When the reaction MoO2Br2* → MoO2Br* + Br* on Mo(321) precovered with 7.2 CH3 per nm² (1.11 nm² cell) is calculated with RPBE//rev-vdW-DF2 (remark: the layer rearranges into a higher form than its reference, and a lower one may exist; the search may have missed a lower arrangement of the layer; the clean surface's value is doubtful; further bonds break past the saddle), the TS energy shift, covered minus clean surface, gas-referenced is 4.16 eV.

We ran rev-vdW-DF2 on the reaction Ir(MeCp)(cod)* → Ir(cyclo[CCH2CH2CHCHCH2CH2CH])(MeCp)* + H* on Ir(111) precovered with 7.4 O per nm² (1.61 nm² cell, cod: 1,5-cyclooctadiene) (remark: this method missed its lab check on clean surfaces' barriers; it binds differently on the clean surface; the clean surface's value is doubtful) and found that its TS energy shift, covered minus clean surface, gas-referenced is 0.99 eV.